Calculated properties

Crystal  Case  Theory  Remark  Result
clean RuO$_{2}$(110) surface  ordered monolayer of the thiol C8H18S (R-SH → RS* + H*, R = octyl, H* on a surface anion)  r²SCAN+rVV10 on rev-vdW-DF2 geometries  not checked against measurements; r2SCAN+rVV10's magnetism here may be an artefact; a small difference, which magnifies errors; at one density or more, without spin, though the layer may be magnetic  reaction energy per added molecule (on going from 2.55 to 3.40 per nm², negative if favourable) -2.0 eV
clean rutile TiO$_{2}$(110)  ordered monolayer of the thiol C12H10S (R-SH → RS* + H*, R = biphenyl-4-yl, H* on a surface anion)  optB88-vdW on rev-vdW-DF2 geometries  not checked against measurements; sensitive to the slab's thickness; a small difference, which magnifies errors  reaction energy per added molecule (on going from 2.61 to 3.49 per nm², negative if favourable) -1.2 eV
clean AlN(10$\bar{1}$0) surface  ordered monolayer of the phosphonic acid C12H11O3P (R-PO(OH)2 → RPO3H* + H*, R = biphenyl-4-yl, H* on a surface anion)  optB88-vdW on rev-vdW-DF2 geometries  not checked against measurements; a small difference, which magnifies errors; at one density or more, protons moved, so the layer isn't quite the equation's product; at one density or more, the molecules pull a cation off the surface, and may etch it  reaction energy per added molecule (on going from 3.24 to 4.32 per nm², negative if favourable) -3.6 eV
Ge(111), with one H on each top Ge atom  ordered monolayer of the alkene C8H8 (Ge-H* + R-CH=CH2 → Ge-CH2CH2R*, R = phenyl)  rev-vdW-DF2  not checked against measurements; a small difference, which magnifies errors  reaction energy per added molecule (on going from 3.61 to 4.81 per nm², negative if favourable) -1.0 eV
pristine Al(111)  ordered monolayer of the carboxylic acid C3H6O2 (R-COOH → RCOO* + ½ H2, R = ethyl)  BEEF-vdW on rev-vdW-DF2 geometries  not checked against measurements; a thicker slab binds a little more weakly; a small difference, which magnifies errors  reaction energy per added molecule (on going from 3.63 to 4.15 per nm², negative if favourable) -1.8 eV; reaction energy per added molecule (on going from 4.15 to 4.84 per nm², negative if favourable) -1.7 eV
clean ZrN(100) surface  ordered monolayer of the carboxylic acid C5H10O2 (R-COOH → RCOO* + ½ H2, R = butyl)  r²SCAN+rVV10 on rev-vdW-DF2 geometries  not checked against measurements; a small difference, which magnifies errors  reaction energy per added molecule (on going from 3.18 to 3.82 per nm², negative if favourable) -2.8 eV; reaction energy per added molecule (on going from 3.82 to 4.77 per nm², negative if favourable) -3.5 eV
bare Rh(111)  ordered monolayer of the carboxylic acid C7H6O2 (R-COOH → RCOO* + ½ H2, R = phenyl)  optB88-vdW on rev-vdW-DF2 geometries  not checked against measurements; a small difference, which magnifies errors  reaction energy per added molecule (on going from 3.22 to 4.02 per nm², negative if favourable) -2.0 eV; reaction energy per added molecule (on going from 4.02 to 4.60 per nm², negative if favourable) -1.3 eV
clean rutile SnO$_{2}$(110)  ordered monolayer of the amine C12H27N (R-NH2 → RNH2*, R = dodecyl)  optB88-vdW on rev-vdW-DF2 geometries  not checked against measurements; sensitive to the slab's thickness; a small difference, which magnifies errors; at one density or more, not every molecule is bonded to the surface  reaction energy per added molecule (on going from 3.11 to 4.66 per nm², negative if favourable) -1.8 eV
pristine m-ZrO$_{2}$($\bar{1}$11)  ordered monolayer of the sulfonic acid C10H5F17O3S (R-SO3H → RSO3* + H*, R = 1H,1H,2H,2H-perfluorodecyl, H* on a surface anion)  r²SCAN+rVV10 on rev-vdW-DF2 geometries  not checked against measurements; a small difference, which magnifies errors  reaction energy per added molecule (on going from 2.25 to 3.38 per nm², negative if favourable) -3.2 eV
pristine Pd(111)  ordered monolayer of the phosphonic acid C10H6F17O3P (R-PO(OH)2 → RPO3H* + ½ H2, R = 1H,1H,2H,2H-perfluorodecyl)  r²SCAN+rVV10 on rev-vdW-DF2 geometries  not checked against measurements; r2SCAN+rVV10's magnetism here may be an artefact; a small difference, which magnifies errors; at one density or more, without spin, though the layer may be magnetic  reaction energy per added molecule (on going from 2.54 to 3.05 per nm², negative if favourable) -2.7 eV
clean rutile GeO$_{2}$(110)  ordered monolayer of the carboxylic acid C5H10O2 (R-COOH → RCOO* + H*, R = butyl, H* on a surface anion)  optB88-vdW on rev-vdW-DF2 geometries  not checked against measurements; sensitive to the slab's thickness; a small difference, which magnifies errors; at one density or more, protons moved, so the layer isn't quite the equation's product  reaction energy per added molecule (on going from 3.74 to 4.20 per nm², negative if favourable) -1.0 eV
pristine W(110)  ordered monolayer of the carboxylic acid C13H10O2 (R-COOH → RCOO* + ½ H2, R = biphenyl-4-yl)  optB88-vdW on rev-vdW-DF2 geometries  not checked against measurements; a small difference, which magnifies errors; at one density or more, a carboxylate has bent over, and binds through its carbon too  reaction energy per added molecule (on going from 3.54 to 4.04 per nm², negative if favourable) -3.4 eV